First-principles data

formula & space group & functional & remark & result \\
\hline
ZrBr4 & P2/c & optB86b-vdW & doubtful: the k-points may have missed a band edge, or a crossing of bands & m_e* 3.15 m0 \\
B3PAsSb & P3m1, #156 & MACE-MPA-0 (machine-learned potential) & - & frequency of the lowest Γ-point optical mode (negative values denote imaginary frequencies) 90.51 cm^-1 \\